Calculated properties

An In atom (bonded to 4 O; to 5 O without the defect; 3.07 Å from the defect) at an O vacancy (charge +2; the missing O was bonded to 1 In and 2 Zn; nearest metals Zn at 2.6 Å, Zn at 2.7 Å, In at 3.1 Å, Zn at 3.5 Å and Ga at 3.6 Å) in amorphous InGaZnO4 cooled from the melt at 270 K/ps was studied in r2SCAN (remark: not checked against measurements; a learned potential made the glass; includes a lasting rearrangement of the glass; without the cell's charged background, about 0.2 eV higher per unit of positive charge; with the core hole its sign may differ), where its initial-state ΔBE(In 1s) vs. the In mean in the defect-free film equals 0.41 eV and its In 1s BE shift (initial state only, same atom, defective minus pristine) equals 0.55 eV.